| Crystal | Case | Method | Remark | Mean Na Born charge Z* parallel to a [e] | Mean Born effective charge Z*bb of Na [e] | Mean cc component of the Born effective charge tensor of Na [e] | Mean Ta Born charge Z* parallel to a [e] | Mean Born effective charge Z*bb of Ta [e] | Mean cc component of the Born effective charge tensor of Ta [e] |
|---|---|---|---|---|---|---|---|---|---|
| NaTaO3 (perovskite) | biaxially strained (001) film, ε = +2%, space group P1, pseudo-cubic frame with a ≤ b | PBEsol on r2SCAN+rVV10 geometries | not checked against measurements | 1.10 | 1.10 | 1.09 | 8.01 | 8.34 | 8.30 |